Calculated properties

Si in P63/mmc, interstitial Li at the I3 (T2) stacking fault on (0001), charge +1, relative to its lowest site in the bulk | r2SCAN (VASP) (remark: not checked against measurements) | segregation energy at a site with 6 silicon neighbours, 0.0 Å from the fault centre 0.015 eV | segregation energy at a site with 4 silicon neighbours, 2.8 Å from the fault centre 0.126 eV | segregation energy at a site with 4 silicon neighbours, 3.5 Å from the fault centre 0.126 eV | segregation energy at a site with 6 silicon neighbours, 12.6 Å from the fault centre 0.000 eV
cubic Mo (molybdenum) in Im-3m, cubic, Ga impurity on the (110) surface, one Ga solute per 8.1 Å of ledge, unreconstructed vicinal (5 4 -1) face with ledges along [1-11] and terraces 11.5 Å across, energy zero taken as Ga embedded mid-terrace in the top layer, replacing one Mo | r2SCAN+rVV10 on rescaled PBEsol geometries (remark: not checked against measurements) | site energy for substitution of a step-edge Mo atom -0.23 eV | substitutional site energy at a surface-layer Mo position at the step bottom 0.87 eV | E_site (solute adatom attached to the step, μ_Mo = E_bulk per atom) 0.03 eV | site energy as a terrace adatom (extra Mo atom referenced to the bulk) 0.86 eV
cubic Ag (elemental silver) in Fm-3m, cubic, bismuth on a silver site at a coherent twin boundary (CTB) on (111), relative to the bulk site | PBEsol on rescaled r2SCAN geometries (VASP) (remark: not checked against measurements) | E_seg (hexagonal stacking, 0.0 Å from the fault midplane) -0.043 eV | site energy at 2.4 Å from the fault center (cubic stacking) -0.031 eV